Ta₂Nb₁₀RuAu₃ (Pmmm)
functional: r²SCAN
electronic density of states N(EF) with SO coupling: 1.12 per eV per atom

Ni₆Sn₂B (Fm3̄m)
functional: r²SCAN
electronic density of states N(EF) with SO coupling: 0.60 per eV per atom